DFT results

Task: estimate the r2SCAN result for Pb2Si2CGe3 [Cmm2].
Answer: volume 22.9 Å³/atom

Task: estimate the r2SCAN result for Sc2Se3 [Fddd] (-1.5% axial strain in the [001] direction).
Answer: harmonic mean of the directional hole effective masses 0.326 mₑ, strain energy per atom 1.761 meV per atom and longitudinal stress in uniaxial tension (+) or compression (−) -1.477 GPa